Simulation summary

Compound, Space group, Case, Method, Result
La3YBi4, No. 65, strained +6.75% in shear between [100] and [001], r2SCAN, lowest q = 0 optical phonon frequency ν_opt (minus sign if imaginary) 44.21 cm-1
CaPtGe, No. 44, 1.5 GPa, r2SCAN, lowest q = 0 optical phonon frequency ν_opt (minus sign if imaginary) 77.99 cm-1
Ta2V5, No. 139, constrained to the Ta2Nb5 lattice, HSE06, lowest q = 0 optical phonon frequency ν_opt (minus sign if imaginary) -66.12 cm-1
Sr2RuAuSi2, No. 115, -, PBEsol, "lowest q = 0 optical phonon frequency ν_opt (minus sign if imaginary) 99.81 cm-1; ρab (phonon-limited, 300 K) 31.14 uOhm cm; c-axis electron-phonon resistivity at 300 K 29.34 uOhm cm; electron-phonon coupling constant λ 0.226; electronic mean free path at T = 300 K 9.290 nm"